Simulation summary

Calculations on ordered PdIn0.5Ga0.5 in P4/mmm with HSE (remark: doubtful: it includes the strain energy of another functional's geometry) yield an energy of formation of -0.7 eV/atom.

With HISS, we obtain for the (100) surface plane of HfSi2C3 in Imm2 (6.4 Å thick film) a calculated smallest direct gap of 1.995 eV.

Calculations on the (010) surface of Nb5Cr in Cmmm (13.4 Å film) with r²SCAN yield a surface energy of 2.2 J/m2.

Calculations on Ba2AgIn2 in C2/m with GGA-PBEsol yield a shortest distance between two atoms of 2.841 Å.

With BEEF-vdW, we obtain for Mn substituting for Ir (11-fold site) in Ir3Si2 in P-3m1 (1 in 18) a substitution energy of 0.9 eV.

With r²SCAN, we obtain for Si substituting for Ge in Ti4AlGeC2 in P-6m2 (1 out of 4) a substitution energy of 0.2 eV.

Calculations on a (100) slab of SrInAlTe4 (ca. 12 Å thick, in the ordered crystal's own setting, outermost Te sites occupied by Se) with GGA-PBEsol yield a mean distance to the nearest neighbour of 2.691 Å, a height between the outermost atoms of 10.74 Å and a distance from a replaced site to the nearest atom of the rest of the film of 2.400 Å.

Calculations on the (110) surface plane of Mg3RhCu2 in P4/mmm (4.4 Å thick film) with r²SCAN yield a density of states within about 0.2 eV of the Fermi level of 0.531 states/eV per atom.

With GGA-PBEsol, we obtain for the (010) surface of FeNb2O6 in C2/m (7.5 Å film) a surface energy of 0.7 J/m2.

Calculations on Te substituting for S (site 1 of 2) in GaPO2S2 in P1 (1 out of 12) with r2SCAN0 yield a calculated widest gap near the Fermi level of 4.731 eV and a calculated gap between filled and empty levels of 4.731 eV.

With TM, we obtain for the (010) surface of Cd2HgS3 in Cmc21 (3.6 Å film) (remark: doubtful: it includes the strain energy of another functional's geometry) a surface energy of 0.3 J/m2.

Calculations on a neutral In monovacancy (10-fold site) in Au6AgIn2Sb in Cm (30-atom host supercell) with HSE yield a density of states within about 0.4 eV of the Fermi level of 0.268 states/eV per atom.